[r²SCAN+rVV10] pristine (110) facet of AlAs, reaction Te (adatom) + As (top layer) → Te (top layer) + As (adatom) (incorporation of an adatom), computational cell spanning 1.36 nm^2 (remark: not checked against measurements): E_inc, negative when favourable = 0.03 eV
[r²SCAN+rVV10] unpassivated clean InP(110) surface, reaction Mg (adatom) + In (top layer) → Mg (top layer) + In (adatom) (incorporation of an adatom), 1.47 nm² simulation cell (remark: not checked against measurements): energy of incorporation, negative when favorable = -0.72 eV
[r²SCAN+rVV10] clean GaSb(110), reaction P (adatom) + Sb (top layer) → P (top layer) + Sb (adatom) (incorporation of an adatom), 1.58 nm² cell (remark: not checked against measurements; includes a rearrangement of the surface): energy of incorporation, negative when favorable = -0.41 eV